Simulation summary

| formula | space group | case | method | remark | result | measured |
|---|---|---|---|---|---|---|
| LaOH | F-43m | P substituting for O, 1 in 8 | MVS | - | total spin magnetic moment of the cell 0.999 Bohr magnetons; max. atomic spin moment ms 0.294 Bohr magnetons | - |
| Ca4Au2Ge | R-3m | - | r2SCAN+rVV10 | - | DOS within ~0.2 eV of EF 0.290 states/eV per atom | - |
| AgPdCa2P2 | Amm2 | - | DFT (r2SCAN) | - | DOS within ~0.4 eV of EF 0.279 states/eV per atom | - |
| Te4O9 | R-3 | - | HSE06+D3(BJ) | - | calculated maximum gap around the Fermi energy 3.572 eV; calculated ε(lowest unoccupied) − ε(highest occupied) 3.572 eV | - |
| Al3In2BAs6 | Cm | neutral indium vacancy (V_{In}) (site 2 of 2), 36-atom cell, from the pure elements | DFT (LDA) | - | ΔEf 2.57 eV | - |
| chalcopyrite GaAgS2 | - | - | DD-r2SCANH | - | calculated maximum gap around the Fermi energy 2.621 eV; calculated ε(lowest unoccupied) − ε(highest occupied) 2.621 eV | band gap = 2.73 eV (chalcopyrite, 300 K) |
| MoGeSi | P4/nmm | (100) surface, 6.8 Å film | DFT (r2SCAN) | - | DOS within ~0.2 eV of EF 0.408 states/eV per atom | - |
| AlBa2Te4 | P21/m | bromine replacing tellurium (Br_{Te}) (site 1 of 3), 1 in 16 | DFT (LDA) | doubtful | DOS within ~0.4 eV of EF 0.122 states/eV per atom | - |
| YPd7 | Fm-3m | Ca substituting for Y, 1 in 4 | GAM | - | DOS within ~0.4 eV of EF 1.176 states/eV per atom | - |
| Ti4CO5 | C2/m | - | HISS | - | DOS within ~0.2 eV of EF 0.156 states/eV per atom | - |
| RbGeSbBr6 | P312 | neutral fluorine interstitial (F_{i}), 27-atom cell | DFT (LDA) | doubtful | total spin magnetic moment of the cell 0.000 Bohr magnetons; max. atomic spin moment ms 0.000 Bohr magnetons | - |
| Zr2PbC | P63/mmc | (11-20) surface, 6.7 Å film | HSEsol | - | DOS within ~0.2 eV of EF 0.464 states/eV per atom | - |
| InTiHf2N | P4/mmm | neutral titanium antisite on the indium site (Ti_{In}), 30-atom cell, from the pure elements | r2SCAN+SOC | - | ΔEf -0.04 eV | - |
| CdGa2O4 | P-42m | neutral H interstitial, 28-atom cell, from the pure elements | hybrid DFT (HSE06) | doubtful: it includes the strain energy of another functional's geometry | ΔEf 0.62 eV | - |
| ordered Ga3.5Al0.5N3P | Cm | sulfur replacing phosphorus (S_{P}) (next to 1 Al and 3 Ga), 1 in 4 | PBEsol+D3(BJ) | doubtful: it includes the strain energy of another functional's geometry | substitutional energy -0.48 eV | - |
| AgHfSc | - | (001)-oriented film, about 12 Å thick ({001} on the underlying tetragonal axes) | DFT (PBEsol) | - | vacuum work function 3.81 eV | - |